r²SCAN run on 4H-SiC (space group P63mc), interstitial Zr, in the lowest form on its migration path (remark: not checked against measurements) finished: relaxation volume (charge +4, Fermi level at the valence band top) = 22.3 Å³, relaxation volume (charge +4, Fermi level at the conduction band bottom) = 23.7 Å³
HSE run on baddeleyite-type hafnia, V_O–Sn_Hf center, in its lowest form at each charge (remark: not checked against measurements) finished: relaxation volume (charge 0) = 0.1 Å³, slope of the formation energy with tensile biaxial strain in the (001) plane (charge 0) = 16 meV/%, slope of the formation energy with tensile strain under uniaxial stress along [100] (charge 0) = 33 meV/%